First-principles data

| Crystal | Space group | System | Functional | Result |
|---|---|---|---|---|
| BaCa3Pd(100) surface | I4mm, No. 107 | 8.6 Å thick layer | r2SCAN | computed energy band gap 0.0 eV |
| Ba5Al6 | P-6m2, No. 187 | - | rev-vdW-DF2 | DOS within ~0.4 eV of EF 0.656 states/eV per atom |